Compound	Symmetry	Case	Method	Remark	Surface energy σ [J/m²]	lab value
NbCrC	P4/nmm, No. 129	(100) surface plane, 4.6 Å film	PBEsol	doubtful	3.53	-
MgCd2O3	P3m1, No. 156	(11-20) surface plane, 7.0 Å film	PBE	-	0.75	-
wurtzite GaAs	P63mc	(11-20) surface, 4.0 Å film	PBEsol	-	0.53	GaAs (F-43m): surface energy 0.76 J/m² ((110) face, fracture surface energy)
TaNbO5	Pmn21	(100) surface, 7.7 Å film	CHGNet 0.3.0 (machine-learned potential)	-	0.49	-
TiAu2	I4/mmm, No. 139	(110) surface plane, 7.2 Å film	PBEsol	-	1.44	-
rock-salt yttrium antimonide	-	(001) surface plane, 12.2 Å film	PBE	doubtful: it includes the strain energy of another functional's geometry	0.54	-
Li2F	P-3m1, No. 164	(11-20) surface plane, 4.3 Å film	r2SCAN	doubtful: it includes the strain energy of another functional's geometry	0.53	-
ScGaN2	R-3m	(10-10) surface, 5.4 Å film	PET-OMAD-S+D3(BJ) (machine-learned potential)	-	2.31	-
β-Ge3N4	P63/m	(0001) surface, 7.7 Å film	PBE	doubtful: it includes the strain energy of another functional's geometry	1.92	-
stannic oxide (SnO2)	Pbca, No. 61	(010) surface plane, 9.7 Å film	MACE-MPA-0 (machine-learned potential)	-	1.19	-
titanium monoxide (TiO)	P-6m2, No. 187	(11-20) surface plane, 7.0 Å film	PBEsol	-	2.45	-
CuBiOTe	P4/nmm, No. 129	(100) surface plane, 6.0 Å film	MACE-MPA-0 (machine-learned potential)	-	0.31	-
ScVSi2	Pmn21, No. 31	(100) surface plane, 5.4 Å film	WC	doubtful: it includes the strain energy of another functional's geometry	1.90	-
ordered Al0.5Ga0.5N	P3m1, No. 156	(11-20) surface plane, 4.7 Å film	PET-OMat-S (machine-learned potential)	-	2.02	-
HfZrCN	P4/mmm, No. 123	(110) surface plane, 4.6 Å film	PET-OMat-S (machine-learned potential)	-	1.43	-
Pt2S2SeTe	Cm, No. 8	(010) surface plane, 5.6 Å film	PBE	doubtful: it includes the strain energy of another functional's geometry	0.83	-
dhcp aluminum	P63/mmc, No. 194	(10-10) surface plane, 9.9 Å film	PBEsol	doubtful: it includes the strain energy of another functional's geometry	1.07	Al (fcc, Fm-3m): mean surface energy 1.1 J/m²
TiNiSi	P4/nmm	(001) surface, 12.4 Å film	PBE	-	1.81	-
NiCoAl	F-43m, No. 216	(110) surface plane, 9.7 Å film	revPBE	doubtful: it includes the strain energy of another functional's geometry	1.30	-
ThSbTe	P4/nmm, No. 129	(100) surface plane, 6.6 Å film	PET-OMat-S (machine-learned potential)	-	0.77	-
tetragonal silicon disulfide	-	(110) surface plane, 8.0 Å film	PBEsol+D3(BJ)	doubtful: it includes the strain energy of another functional's geometry	0.84	-
hexagonal cesium magnesium trichloride	P63/mmc, No. 194	(11-20) surface plane, 7.4 Å film	PBE	-	0.13	-
GeO2	C2221	(110) surface, 13.2 Å film	PBE	doubtful: it includes the strain energy of another functional's geometry	1.11	-
AuAg3	R-3m	(11-20) surface, 5.7 Å film	PET-OMat-S (machine-learned potential)	-	0.85	-
fct CoPt	-	(110) surface plane, 7.5 Å film	PBEsol	-	2.57	-
beta-silicon nitride	-	(0001) surface plane, 5.9 Å film	PET-OMAD-S (machine-learned potential)	-	2.75	Si3N4 (phase not stated): mean surface energy 1.8 J/m² (clean powder surface)
NiPt	R-3m, No. 166	(11-20) surface plane, 5.4 Å film	PBEsol	-	2.41	-
ordered Ta0.5Nb0.5C	R-3m, No. 166	(11-20) surface plane, 9.4 Å film	WC	doubtful: it includes the strain energy of another functional's geometry	3.51	-
antifluorite magnesium germanide	Fm-3m, No. 225	(111) surface plane, 11.0 Å film	rSCAN	doubtful: it includes the strain energy of another functional's geometry	0.63	-
TiNbRu4Al2	R-3m, No. 166	(11-20) surface plane, 10.7 Å film	r2SCAN	doubtful: it includes the strain energy of another functional's geometry	2.62	-
B1 indium monoselenide	-	(110) surface plane, 10.5 Å film	PBE	-	0.23	-
WC-type niobium mononitride	P-6m2, No. 187	(11-20) surface plane, 10.4 Å film	PBE	-	2.87	-